PBEsol on HSE06 geometries predicts that a substitutional tin impurity at the hafnium site complexed with a substitutional silicon impurity at the hafnium site in monoclinic HfO2 (space group P2_1/c) (charge -1, spin 1/2, about C1 symmetry, nucleus: O with 1 Si at 1.67 Å and 2 Hf at 2.35 to 2.45 Å, 2.86 Å from the atom with the most spin) (remark: this charge is never the stable one) has an isotropic part of the ¹⁷O hyperfine tensor of -48.2 MHz, a ¹⁷O anisotropic hfi parameter (A∥ − a)/2 of -4.33 MHz, a quadrupolar coupling constant χ of oxygen-17 of -4.97 MHz and a Voronoi spin population of the atom of 0.048 electrons.
PBEsol + Kubo-Greenwood gives randomly located nitrogen interstitial defects (N_i) in cobalt silicide CoSi (space group P2_13) (3.1 per 100 lattice sites, begun with parallel moments, atoms at rest, averaged over directions) (remark: not checked against measurements; unreliable and perhaps mostly an artifact, as the method gives even the perfect crystal a sizable resistivity; the host has few or slow carriers, so it may be off severalfold) a spin-resolved residual resistivity for spin aligned with the starting magnetization of 770 μΩ-cm and a spin-down residual resistivity (spin antiparallel to the initial moments) of 770 μΩ-cm.
PBE0-D3(BJ)//ωB97X-D3(BJ) predicts that the reactant complex of the gas-phase reaction Ru(acac)2(CO) + SiH3NHSiH3 → RuH(N(SiH3)2)(acac)2(CO) (singlet; second reactant: a molecular model of an imide bridge; surface modeled: silicon nitride; acac: acetylacetonate) (remark: not checked against measurements) has a relative enthalpy at 298 K (vs. separated reactants) of -91.5 kJ/mol.
ωB97M-V/SMD//B3LYP-D4 gives the neutral aqueous hydrolysis of Si(SiH3)3-H (a molecular model of silicon) at the Si–H bond (2 further explicit waters, in pure water, direct path with no adduct) (remark: this method missed its lab check) a Δ‡G at 25 °C (greatest increase from the reactants or any preceding local minimum) of 157.8 kJ/mol and a common logarithm of the transition-state theory (TST) rate per bond per second in pure water at 25 °C of -14.9.